First-principles data

formula  space group  theory  result
ordered PbZr₀.₆Ti₀.₄O₃  Cmm2  r2SCAN meta-GGA  n(Ti 3d) per atom summed over filled states 2.0; titanium 3d band centre (filled states only, valence band top at zero) -3.34 eV; n(O 2p) per atom summed over filled states 4.9; oxygen 2p band centre (filled states only, valence band top at zero) -2.45 eV
F₇GeSc  P2₁/m  r2SCAN meta-GGA  n(F 2p) per atom summed over filled states 5.6; fluorine 2p band centre (filled states only, valence band top at zero) -2.00 eV
rubidium nickel bromide (Rb₂NiBr₆)  Fm3̄m  r2SCAN+U+rVV10  n(Rb 4p) per atom summed over filled states 6.0; EF-referenced center of mass of the occupied Rb 4p partial DOS -9.20 eV; n(Ni 3d) per atom summed over filled states 8.4; EF-referenced center of mass of the occupied Ni 3d partial DOS -3.49 eV; n(Br 4p) per atom summed over filled states 5.4; EF-referenced center of mass of the occupied Br 4p partial DOS -1.64 eV
KNiAl₂(PO₄)₃·2H₂O  C2/c  r2SCAN+U  n(K 3p) per atom summed over filled states 6.0; potassium 3p band centre (filled states only, valence band top at zero) -11.31 eV; n(Ni 3d) per atom summed over filled states 8.2; nickel 3d band centre (filled states only, valence band top at zero) -2.00 eV; n(Al 3p) per atom summed over filled states 0.7; aluminum 3p band centre (filled states only, valence band top at zero) -5.39 eV
Cu-Au-Al compound Cu₅Au₆Al  P2/m  r2SCAN meta-GGA  n(Cu 3d) per atom summed over filled states 9.8; EF-referenced center of mass of the occupied Cu 3d partial DOS -2.55 eV; n(Au 5d) per atom summed over filled states 9.7; EF-referenced center of mass of the occupied Au 5d partial DOS -5.05 eV; n(Al 3p) per atom summed over filled states 2.7; EF-referenced center of mass of the occupied Al 3p partial DOS -4.54 eV
La-Ru-Zn compound La₆RuZn₂  Amm2  r2SCAN meta-GGA  n(Zn 3d) per atom summed over filled states 9.9; EF-referenced center of mass of the occupied Zn 3d partial DOS -7.05 eV
Cr-Co compound CrCo₃  Pmmn  r2SCAN meta-GGA  n(Cr 3d) per atom summed over filled states 5.1; EF-referenced center of mass of the occupied Cr 3d partial DOS -2.75 eV; n(Co 3d) per atom summed over filled states 7.8; EF-referenced center of mass of the occupied Co 3d partial DOS -2.71 eV
scandium magnesium oxide (Sc₆Mg₃O)  R3̄m  r2SCAN meta-GGA  n(Sc 3d) per atom summed over filled states 1.9; EF-referenced center of mass of the occupied Sc 3d partial DOS -1.09 eV; n(O 2p) per atom summed over filled states 5.0; EF-referenced center of mass of the occupied O 2p partial DOS -6.72 eV
lithium barium erbium sulfide (LiBaErS₃)  Cmcm  r2SCAN meta-GGA  n(Ba 5p) per atom summed over filled states 6.0; barium 5p band centre (filled states only, valence band top at zero) -12.02 eV; n(Er 5d) per atom summed over filled states 1.9; n(S 3p) per atom summed over filled states 5.1; sulfur 3p band centre (filled states only, valence band top at zero) -1.57 eV
SSiTi  P4/nmm  r2SCAN meta-GGA  n(Ti 3d) per atom summed over filled states 2.9; EF-referenced center of mass of the occupied Ti 3d partial DOS -2.92 eV; n(Si 3p) per atom summed over filled states 2.9; n(S 3p) per atom summed over filled states 4.6; EF-referenced center of mass of the occupied S 3p partial DOS -4.44 eV
yttrium aluminum sulfide (Y₃Al₅S₁₂)  Ia3̄d  r2SCAN meta-GGA  n(Y 4d) per atom summed over filled states 1.6; n(Al 3p) per atom summed over filled states 1.6; n(S 3p) per atom summed over filled states 4.8; sulfur 3p band centre (filled states only, valence band top at zero) -2.06 eV
Li5CeTe4  Immm  r2SCAN+rVV10  n(Ce 5d) per atom summed over filled states 1.9; n(Ce 4f) per atom summed over filled states 1.3; cerium 4f band centre (filled states only, valence band top at zero) -0.17 eV; n(Te 5s) per atom summed over filled states 1.7; tellurium 5s band centre (filled states only, valence band top at zero) -10.76 eV; n(Te 5p) per atom summed over filled states 5.0